{"formula": "clean 2×1-reconstructed Si(001) surface", "case": "band of the antisymmetric Si-H stretch of SiH3 bonded to Sn (one mode per cell) at the reacting site after the step SiH4(g) → SiH3* + H* (at the two atoms of one dimer (bare Si and bare Sn)), 2.4 nm² per periodic cell", "xc": "r²SCAN+rVV10", "remark": "not checked against measurements; this method's intensities are noisy on Si and Ge, and weak ones by twofold or more; the product may have lower forms", "IR band intensity per simulation cell (electric field along the surface normal) [km/mol]": 0.0}
{"formula": "hydroxylated (101) face of α-cristobalite SiO₂ with 4.9 OH nm⁻² present as single silanols", "case": "band of the Si-O stretch of OH bonded to Si (mixed with the motion of the slab's own bonds; bend of OH bonded to Si; the highest in wavenumber of 3 such; one mode per cell) at the reacting site after the step O-H* + Si(nPr)(OMe)3 → O-Si(nPr)(OMe)2* + MeOH, 1.6 nm² per periodic cell", "xc": "GGA-PBEsol", "remark": "not checked against measurements; the product may have lower forms", "IR band intensity per simulation cell (electric field along the surface normal) [km/mol]": 9.4}